Computed values

Pb<sub>2</sub>SeSnTe<sub>2</sub> (P-3m1) | optB88-vdW | calculated E<sub>g</sub>^dir: 0.474 eV
BrMoTe<sub>4</sub> (P-1) | HSE06@PBE | calculated E<sub>g</sub>^dir: 1.210 eV